Simulation summary

Within DFT-r2SCAN, Al3 Mn1 (space group Pmmn) is found to have an avg. Bader vol. (Mn) of 17.1 Å3 and an avg. Bader vol. (Al) of 13.4 Å3.